Simulation summary

Q: What does hybrid DFT (HSE06) give for lutetium replacing hafnium complexed with an oxygen vacancy in monoclinic HfO2 (No. 14) (charge 0, spin 1/2, on the O site with 3 Hf at a mean 2.08 Å, about C1 symmetry, nucleus: Hf with 6 O at 2.03 to 2.22 Å, with the most spin) (remark: hardly checked against measurements for such a metal; the orbital term is left out, and may be large; the isotropic part lacks core polarization)?
A: The ¹⁷⁷Hf isotropic hyperfine parameter a_iso is 172 MHz and the ¹⁷⁷Hf anisotropic hyperfine parameter b (A∥ = a + 2b) is 13.9 MHz.